HSE06 predicts that a titanium-on-hafnium substitution neighboring a silicon-on-hafnium substitution (Ti(Hf)–Si(Hf)) in polar orthorhombic HfO₂ (#29) (charge +1, spin 1/2, about C1 symmetry, nucleus: Hf with 7 O at 2.08 to 2.25 Å, 3.64 Å from the atom with the most spin) (remark: a lower, rearranged state exists; the electron may be partly the host's own; the isotropic part lacks core polarization) has an isotropic hyperfine coupling constant of ¹⁷⁷Hf of -6.87 MHz and a ¹⁷⁷Hf dipolar HFC A_dip (A∥ = A_iso + 2A_dip) of 0.19 MHz.